Computed values

CdHg2Te4Zn (P-42m), +1% [001] uniaxial strain by DFT-PBEsol → lowest zone-centre optic mode frequency (negative when imaginary) 18.54 cm-1
Al4SSe2Te (P3m1) by DFT (LDA) (remark: doubtful: it includes the strain energy of another functional's geometry) → E_form -0.6 eV per atom